First-principles data

molybdenum (Mo) (space group Im-3m, No. 229), C in an interstitial site at the mixed dislocation with b = (1/2)⟨111⟩ and a 71° angle between line and Burgers vector, 1/2⟨111⟩(110) slip system, dislocation line along ⟨111⟩, one defect every 8.1 Å along the dislocation | r²SCAN on PBEsol geometries (remark: this method missed its lab check in other metals) | dislocation binding energy Eb (Eb > 0 means attraction): 1.50 eV
elemental silicon (Si) (space group Fd-3m, No. 227), Ni_Si at a Lomer edge dislocation, Burgers vector 1/2⟨110⟩, line along ⟨110⟩, glide plane (001), core structure: 5/7 ring, one defect per 15.4 Å of line | DFT-r2SCAN (remark: this method missed its lab check; the crystal between the cell's cores is strongly sheared) | defect–dislocation binding energy at EF = EV + 0.21 eV, positive for attraction: 1.10 eV | defect–dislocation binding energy at EF = EV + 0.54 eV, positive for attraction: 1.07 eV
copper (Cu) (space group Fm-3m, No. 225), substitutional Pd on the Cu site at the 1/2⟨110⟩ 60° dislocation, 1/2⟨110⟩(111) slip system, dislocation line along ⟨110⟩, one defect every 7.6 Å along the dislocation | RPBE on PBEsol geometries (remark: the same calculation in r2SCAN missed its lab check) | dislocation binding energy Eb (Eb > 0 means attraction): 0.13 eV
gallium monoarsenide (GaAs) (space group F-43m, No. 216), missing gallium atom in the gallium-terminated core of the 30° Shockley partial, Burgers vector 1/6⟨112⟩, line along ⟨110⟩, glide plane (111), core structure: glide set, with its core atoms paired along the line, one defect per 16.0 Å of line | HSE06 on r²SCAN geometries (remark: the same calculation in r2SCAN missed its lab check in Si; includes the potential of a charged line, which depends on the cell) | binding energy to the dislocation (positive = attractive) for a mid-gap Fermi level, charge state -1 at the core and -2 in the bulk: 1.79 eV | segregation energy to the dislocation for charge state +1, sign chosen so that positive means attraction: 2.22 eV | segregation energy to the dislocation for charge state -1, sign chosen so that positive means attraction: 2.07 eV
carborundum (SiC) (space group P63mc, No. 186), silicon vacancy in the silicon core of the 90° basal Shockley partial dislocation, 4H polytype, Burgers vector 1/3⟨1-100⟩, line along ⟨11-20⟩, glide plane (0001), core structure: glide set, with the double-period reconstruction, one defect per 12.3 Å of line | DFT-r2SCAN (remark: this method missed its lab check in Si; a neighbour fills the vacancy at the core or in the bulk) | defect–dislocation binding energy at EF = EV + 0.48 eV, positive for attraction: 3.32 eV | defect–dislocation binding energy at EF = EV + 2.4 eV, positive for attraction: 3.42 eV
gallium mononitride (GaN) (space group P63mc, No. 186), copper interstitial at an a-type edge dislocation threading along [0001], Burgers vector 1/3⟨11-20⟩, line along [0001], glide plane (1-100), core structure: 5/7 ring, one defect per 10.4 Å of line | DFT-r2SCAN (remark: this method missed its lab check in Si) | defect–dislocation binding energy at EF = EV + 1.14 eV, positive for attraction: 3.60 eV | defect–dislocation binding energy at EF = EV + 1.99 eV, positive for attraction: 4.82 eV
elemental ruthenium (Ru) (space group P63/mmc, No. 194), Cr substituting for Ru at the basal ⟨a⟩ edge dislocation, slip vector 1/3⟨11-20⟩, slip plane (0001), line sense along ⟨1-100⟩, linear defect density 1 per 9.3 Å | RPBE on PBEsol geometries (remark: the same calculation in r2SCAN missed its lab check in other metals) | dislocation binding energy Eb (Eb > 0 means attraction): 0.34 eV
indium monophosphide (InP) (space group F-43m, No. 216), substitutional Be on the In site at the In-core 30° Shockley partial, Burgers vector 1/6⟨112⟩, line along ⟨110⟩, glide plane (111), core structure: glide set, with its core atoms paired along the line, one defect per 16.7 Å of line | DFT-r2SCAN (remark: this method missed its lab check in Si; includes the potential of a charged line, which depends on the cell) | defect–dislocation binding energy at EF = EV + 0.56 eV, positive for attraction: 0.95 eV | defect–dislocation binding energy at EF = EV + 1.01 eV, positive for attraction: 0.05 eV